Computed values

formula	case	theory	remark	E(+1/0) − E_v, m-ZrO2 [eV]
O vacancy near the interface of the (001) face of monoclinic ZrO2 on amorphous SiO2	distance to interface 2 = 1.9 Å, in a-SiO2, Si coordination number 2	DFT-r2SCAN	one site in one model; a metastable level in HSE06; the same calculation in HSE06 missed its lab check	0.56